| Compound | Space group | Theory | Remark | Highest optical phonon frequency at Γ [cm^-1] |
|---|---|---|---|---|
| Ga6Al2NP7 | Pm, monoclinic | GFN1-xTB (tight binding) | without LO-TO splitting | 407 |